Calculated properties

## Sn7Si3 (R3m, rhombohedral)
DFT-PBEsol results
remark: without LO-TO splitting
highest phonon wavenumber at q = 0 (without LO–TO splitting): 431 1/cm